Calculated properties

At the DFT (r2SCAN) level, CaMgSi (calcium magnesium silicide) (space group No. 129) shows a density of 2.20 g/cm³, an energy above competing phases of 25 meV/atom and a cohesive energy of 3.30 eV/atom.